At the a mean-field microkinetic model on optB88-vdW//rev-vdW-DF2 (worse than guessing on published processes) level, Rh(111) surface under thermal ALD of Rh with [RhCl(PF₃)₂]2, CH₃CH₂I and H₂ supplied in turn (doses: 10 Pa for 2 s then 100 Pa for 10 s then 100 Pa for 10 s, with 5 s purges) (remark: this model missed its lab check; self-limited growth) shows a net Rh growth per cycle (100 °C) of 0.53 atoms/nm², a net Rh growth per cycle (200 °C) of 4.4 atoms/nm², a net Rh growth per cycle (300 °C) of 7.7 atoms/nm² and a net Rh growth per cycle (400 °C) of 8.5 atoms/nm².
At the a mean-field microkinetic model on RPBE//rev-vdW-DF2 (worse than guessing on published processes) level, thermal RhSi ALD (first pulse: Rh(C5H5)(CO)2, second pulse: Si<sub>3</sub>H<sub>8</sub>, substrate: Si-terminated RhSi(011), prototype: MnP, axes: b < a < c) (doses: 10 Pa for 2 s then 100 Pa for 10 s, with 5 s purges) (remark: this model missed its lab check; the model has no sink for the precursor's carbon, so any that stays limits growth; no growth of RhSi; that may be false, as this functional puts deposition too far uphill) shows a net Rh growth per cycle (100 °C) of 0.00 atoms/nm² and a net Si growth per cycle (100 °C) of 0.00 atoms/nm².